Simulation summary

Q: What does r²SCAN+rVV10 give for the reaction PH2C(CH3)3(g) → PHC(CH3)3* + H* (dissociative adsorption; PHC(CH3)3 goes to the Ge rest atom and H to the Ge adatom) at an adatom and the nearest rest atom (bare Ge and bare Ge) on clean Ge(111) 2×2 surface with Ge adatoms (1.66 nm² cell)?
A: The d(P–Ge) at the TS (bond formed) is 2.39 Å, the d(H–Ge) at the TS (bond formed) is 1.75 Å, the transition-state interatomic distance of the P–H bond broken in the reaction is 1.83 Å and the lower limit of the transition-state imaginary frequency is 742 cm⁻¹.